1. InGaZnO$_4$ in the amorphous state, In atom (bonded to 5 O at 2.01 to 2.36 Å), quenched structure 4, no defects: HSE06 on r2SCAN geometries (remark: such values missed their lab check, which had only other elements; a learned potential made the glass) ¹¹⁵In nuclear quadrupole coupling constant (C_Q) -269 MHz